DFT results

With ωB97M-V//r²SCAN+rVV10, we obtain for the reaction Zr(C2H5)2* + 2 F* → Zr vacancy + ZrF2(C2H5)2(g) at a top Zr atom (originally bonded to 6 F) on (100) surface of β-ZrF4 (1.54 nm² supercell) (remark: not checked against measurements) a desorption energy of the volatile etch product of 3.61 eV.